Computed values

| Formula | Space group | Theory | Remark | Formation energy from the elements [eV atom⁻¹] |
|---|---|---|---|---|
| monoclinic InGa₅As₆ | Cm | r2SCAN+D3(BJ) | doubtful: it includes the strain energy of another functional's geometry | -0.40 |
| trigonal SiGe₃ | P3m1 | GGA-PBE | - | 0.04 |